{"formula": "monoclinic HfO2", "sg": "P21/c", "case": "Zr on Hf's site next to interstitial Cu, charge +2, spin 1/2, about C1 symmetry, nucleus: Hf with 7 O at 2.04 to 2.23 Å and 1 Cu at 2.55 Å, 2.55 Å from the atom with the most spin, the lower in isotropic coupling's size of 2 such", "xc": "hybrid DFT (HSE06)", "remark": "hardly checked against measurements for such a metal; the isotropic part lacks core polarization", "principal ¹⁷⁷Hf hyperfine value (smallest in size) [MHz]": -4.98, "principal ¹⁷⁷Hf hyperfine value (middle in size) [MHz]": -5.35, "principal ¹⁷⁷Hf hyperfine value (largest in size) [MHz]": -6.11}